DFT results

SrB2C6 in P6/mmm; DFT-LDA; magnetic moment per atom: 0.00 μ_B/atom
Li4Ti3O8 in C2/m; r2SCANh; magnetic moment per atom: 0.00 μ_B/atom
BeVN2 in P63mc; r²SCAN (remark: the magnetic order is undecided); magnetic moment per atom: 0.23 μ_B/atom
LiV2O4 in P41; r2SCAN+U; magnetic moment per atom: 0.43 μ_B/atom
orthorhombic erbium aluminate in Cmcm; r²SCAN (remark: 4f moments left out); magnetic moment per atom: 0.00 μ_B/atom
monoclinic lithium silver fluoride Li2AgF6 in C2/m; r²SCAN; magnetic moment per atom: 0.00 μ_B/atom
orthorhombic copper iron oxide Cu3FeO4 in Ibam; r²SCAN; magnetic moment per atom: 0.00 μ_B/atom
tetragonal bismuth gallium oxide BiGaO3 in P4mm; r2SCAN+rVV10; magnetic moment per atom: 0.00 μ_B/atom
TcO2·2H2O in C2/m; r2SCAN+rVV10; magnetic moment per atom: 0.00 μ_B/atom
orthorhombic vanadium rhenium boride VRe5B3 in C222; r²SCAN; magnetic moment per atom: 0.00 μ_B/atom
rhombohedral SrCuIO6 in R3; r2SCAN+rVV10 (remark: the magnetic order is undecided); magnetic moment per atom: 0.00 μ_B/atom
tetragonal Hf4CoBi2 intermetallic in I4/mcm; r²SCAN; magnetic moment per atom: 0.00 μ_B/atom
cubic osmium vanadium silicide Os2VSi in Fm-3m; GGA-PBE; magnetic moment per atom: 0.00 μ_B/atom
orthorhombic silver oxide Ag3O2 in Immm; r²SCAN; magnetic moment per atom: 0.00 μ_B/atom
orthorhombic ThFe2Al3 intermetallic in Cmmm; r²SCAN; magnetic moment per atom: 0.00 μ_B/atom
orthorhombic thallium(III) oxide in Pmma; r²SCAN; magnetic moment per atom: 0.00 μ_B/atom
Li5Fe3O8 in F222; r2SCAN+U; magnetic moment per atom: 0.19 μ_B/atom
triclinic potassium sodium manganese fluoride KNa2MnF6 in P-1; r2SCAN+U (remark: the magnetic order is undecided); magnetic moment per atom: 0.40 μ_B/atom
SbF3 in Pnma; r²SCAN; magnetic moment per atom: 0.00 μ_B/atom
TiMn2 in Fd-3m; GGA-PBE; magnetic moment per atom: 0.39 μ_B/atom
hexagonal protactinium nickel phosphide PaNiP in P63/mmc; GGA-PBEsol; magnetic moment per atom: 0.00 μ_B/atom
rhombohedral CoFe2GeO6 in R3; r2SCAN+U; magnetic moment per atom: 0.70 μ_B/atom
CsSnAs in P63mc; r2SCAN+rVV10; magnetic moment per atom: 0.00 μ_B/atom
Li2YSi2 in P4/mmm; GGA-PBE; magnetic moment per atom: 0.00 μ_B/atom
hexagonal thallium vanadium chloride TlVCl3 in P63/mmc; HSE; magnetic moment per atom: 0.00 μ_B/atom
monoclinic rhenium cobalt beryllium silicide Re2Co2BeSi in C2/m; r²SCAN; magnetic moment per atom: 0.00 μ_B/atom
triclinic Hf7Ge3O20 in P1; r²SCAN; magnetic moment per atom: 0.00 μ_B/atom
cubic CsBiKrF6 in F-43m; r²SCAN; magnetic moment per atom: 0.00 μ_B/atom
orthorhombic sodium nickel oxide in Pna21; r2SCAN+U; magnetic moment per atom: 0.00 μ_B/atom
SCl4 in I-43m; PBE+D3; magnetic moment per atom: 0.00 μ_B/atom
monoclinic ZnCoSi2O6 in C2/c; r2SCAN+U; magnetic moment per atom: 0.00 μ_B/atom
orthorhombic ErRhZn intermetallic in Pnma; r²SCAN (remark: 4f moments left out); magnetic moment per atom: 0.00 μ_B/atom